Crystal  Space group  Method  Result
NiV2Se6  C2/m  r2SCAN+rVV10  PDOS(E<sub>F</sub>) of nickel 3d orbitals per eV per atom of Ni 0.30; PDOS(E<sub>F</sub>) of vanadium 3d orbitals per eV per atom of V 0.57; PDOS(E<sub>F</sub>) of selenium 4p orbitals per eV per atom of Se 0.14
Ta5Ru6Cu  Immm  r2SCAN  PDOS(E<sub>F</sub>) of tantalum 5d orbitals per eV per atom of Ta 0.48; PDOS(E<sub>F</sub>) of ruthenium 4d orbitals per eV per atom of Ru 0.63; PDOS(E<sub>F</sub>) of copper 3d orbitals per eV per atom of Cu 0.051
Li<sub>2</sub>Tl  Cmcm  r2SCAN  PDOS(E<sub>F</sub>) of thallium 6s orbitals per eV per atom of Tl 0.038; PDOS(E<sub>F</sub>) of thallium 6p orbitals per eV per atom of Tl 0.66
Hf2Ta2Pd  I4/mmm  r2SCAN  PDOS(E<sub>F</sub>) of hafnium 5d orbitals per eV per atom of Hf 0.71; PDOS(E<sub>F</sub>) of tantalum 5d orbitals per eV per atom of Ta 0.89; PDOS(E<sub>F</sub>) of palladium 4d orbitals per eV per atom of Pd 0.16
Y<sub>3</sub>Ni<sub>4</sub>Ge<sub>4</sub>  Immm  r2SCAN  PDOS(E<sub>F</sub>) of yttrium 4d orbitals per eV per atom of Y 0.49; PDOS(E<sub>F</sub>) of nickel 3d orbitals per eV per atom of Ni 0.64; PDOS(E<sub>F</sub>) of germanium 4s orbitals per eV per atom of Ge 0.016; PDOS(E<sub>F</sub>) of germanium 4p orbitals per eV per atom of Ge 0.37
LaIr  Cmcm  r2SCAN  PDOS(E<sub>F</sub>) of lanthanum 5d orbitals per eV per atom of La 0.15; PDOS(E<sub>F</sub>) of lanthanum 4f orbitals per eV per atom of La 0.019; PDOS(E<sub>F</sub>) of iridium 5d orbitals per eV per atom of Ir 0.13
Cu<sub>6</sub>Au<sub>5</sub>Sb  Immm  r2SCAN  PDOS(E<sub>F</sub>) of copper 3d orbitals per eV per atom of Cu 0.10; PDOS(E<sub>F</sub>) of gold 5d orbitals per eV per atom of Au 0.080; PDOS(E<sub>F</sub>) of antimony 5s orbitals per eV per atom of Sb 0.077; PDOS(E<sub>F</sub>) of antimony 5p orbitals per eV per atom of Sb 0.46
Ba<sub>2</sub>CuAl  R3m  r2SCAN+rVV10  PDOS(E<sub>F</sub>) of barium 5d orbitals per eV per atom of Ba 0.65; PDOS(E<sub>F</sub>) of copper 3d orbitals per eV per atom of Cu 0.075; PDOS(E<sub>F</sub>) of aluminum 3p orbitals per eV per atom of Al 0.80